Calculated properties

* Ge(100)-(2×1), with one H on each dimer atom, reaction Ge-H* + BCl3 → Ge-Cl* + BHCl2 (ligand's swap with surface hydrogen), 1.28 nm² cell: transition-state theory on ωB97M-V//r2SCAN+rVV10 with a CCSD(T) cluster correction (remark: not checked against measurements) log10 of the rate constant of crossing the barrier in s⁻¹ (from the adsorbed state, 300 °C) 7.7, log10 of the rate constant of crossing the barrier in s⁻¹ (from the adsorbed state, 400 °C) 8.4